Crystal, Symmetry, Case, Functional, Remark, Result
BeS, P-3m1, -, HSE06+D3(BJ), doubtful: it includes the strain energy of another functional's geometry, energy relative to the wurtzite structure 138.0 meV/atom
Ta3In, "P4/mmm, no. 123", biaxially strained by -2.4% in the (100) plane, DFT-PBEsol, without LO-TO splitting, highest zone-center phonon frequency 189 cm-1
MnCo5, "P-62m, no. 189", -, PBEsol+DMFT, -, largest lasting moment of a d shell in the paramagnet 0.989 μB; largest instantaneous moment of a d shell 2.346 μB; mass enhancement of the quasiparticles 1.784
half-Heusler HfIrBi, F-43m, -, DFT-PBEsol, -, formation energy -0.6 eV/atom